When manganese nickel nitride (MnNi$_{3}$N) (space group No. 123) is calculated with SevenNet-l3i5 (machine-learned potential), the atomic volume is 10.6 Å³ per atom.